Task: estimate the DFT-r2SCAN result for Li2MgSnS4 (P2/m, monoclinic) (remark: doubtful).
Answer: harmonic mean of the directional hole effective masses 0.813 m_0

Task: estimate the HLE17 result for Ba2ZrPdO6 (Fm-3m, cubic) (remark: doubtful).
Answer: harmonic mean of the directional hole effective masses 3.486 m_0

Q: What does DFT (LDA) give for Hf3S4Se2 (P3m1, trigonal)?
A: The harmonic mean of the directional hole effective masses is 0.274 m_0.

Task: estimate the DFT-r2SCAN result for CdSiPSb (I212121).
Answer: harmonic mean of the directional hole effective masses 0.218 m_0

Task: estimate the TASK result for Sb8Te5S7 (Pm).
Answer: harmonic mean of the directional hole effective masses 0.673 m_0

Task: estimate the DFT (LDA) result for NaBaTeF (P4/nmm) (remark: doubtful).
Answer: harmonic mean of the directional hole effective masses 0.690 m_0

Task: estimate the DFT-PBEsol result for SiCO4 (P1, triclinic) (remark: doubtful).
Answer: harmonic mean of the directional hole effective masses 4.013 m_0

Q: What does r2SCAN+rVV10 give for Ag3NbS4 (I-43m, cubic)?
A: The harmonic mean of the directional hole effective masses is 0.958 m_0.

Q: What does DFT (LDA) give for GaScInN3 (Imm2, orthorhombic)?
A: The harmonic mean of the directional hole effective masses is 0.466 m_0.

Task: estimate the DFT-PBEsol result for LaGeNO2 (Imma, orthorhombic) (remark: doubtful).
Answer: harmonic mean of the directional hole effective masses 0.841 m_0

Task: estimate the DFT-PBEsol result for ordered Mg0.25Zn0.25Cd0.5S0.5Se0.5 (Pm, monoclinic).
Answer: harmonic mean of the directional hole effective masses 0.309 m_0, shear modulus (VRH average) 18.93 GPa, VRH-averaged elastic modulus E 51.18 GPa, max. Γ phonon freq. (computed cell) 343.1 1/cm, mixing energy relative to MgCd3S2Se2 and MgZn3S2Se2 in the Pm structure 12.74 meV/atom and νH 0.352

Task: estimate the DFT (LDA) result for MgZnSe2 (R-3m) (remark: doubtful: the gap is so narrow that the bands may be inverted).
Answer: harmonic mean of the directional hole effective masses 0.520 m_0

Q: What does DFT-r2SCAN give for Ba2Bi2O2TeS2 (C2/m, monoclinic) (remark: doubtful)?
A: The harmonic mean of the directional hole effective masses is 0.606 m_0.

Task: estimate the optB88-vdW result for HfZr2S4Se2 (P-3m1, trigonal).
Answer: harmonic mean of the directional hole effective masses 0.311 m_0, shear modulus (VRH average) 26.04 GPa, VRH-averaged elastic modulus E 63.95 GPa, elastic modulus C11 134.3 GPa and elastic modulus C12 27.75 GPa

Q: What does DFT-PBEsol give for NaLi2LaP2 (P-3m1)?
A: The harmonic mean of the directional hole effective masses is 0.494 m_0, the shear modulus (VRH average) is 44.66 GPa, the VRH-averaged elastic modulus E is 104.8 GPa, the elastic modulus C11 is 124.1 GPa and the elastic modulus C12 is 26.21 GPa.

Task: estimate the MS2 result for SrBaSeTe (R3m).
Answer: harmonic mean of the directional hole effective masses 0.488 m_0

Q: What does DFT-HSE06 give for LuIn3C6N12 (R3, rhombohedral)?
A: The harmonic mean of the directional hole effective masses is 1.590 m_0, the shear modulus (VRH average) is 30.70 GPa, the VRH-averaged elastic modulus E is 82.07 GPa, the max. Γ phonon freq. (computed cell) is 2301 1/cm, the mixing energy relative to Lu2C3N6 and In2C3N6 in the R-3c structure is 5.147 meV/atom and the νH is 0.337.

Q: What does DFT-r2SCAN give for KAlSeTe (I212121, orthorhombic)?
A: The harmonic mean of the directional hole effective masses is 0.671 m_0.

Task: estimate the DFT-r2SCAN result for Cs3Au2I (Immm, orthorhombic) (remark: doubtful).
Answer: harmonic mean of the directional hole effective masses 1.265 m_0

Q: What does DFT-PBEsol give for SnHgZn3S3Te2 (Cm, monoclinic)?
A: The harmonic mean of the directional hole effective masses is 0.346 m_0.

Q: What does DFT-r2SCAN give for NaIn2I2Cl (C2/c, monoclinic)?
A: The harmonic mean of the directional hole effective masses is 0.703 m_0 and the max. Γ phonon freq. (computed cell) is 206.3 1/cm.

Q: What does BLYP give for AlNbO4 (F-43m) (remark: doubtful)?
A: The harmonic mean of the directional hole effective masses is 2.312 m_0.

Q: What does DFT-PBEsol give for ZnPb3Te4 (R3m)?
A: The harmonic mean of the directional hole effective masses is 0.403 m_0.

Q: What does DFT (LDA) give for InGaB3As5 (Cm, monoclinic) (remark: doubtful: the gap is so narrow that the bands may be inverted)?
A: The harmonic mean of the directional hole effective masses is 0.254 m_0.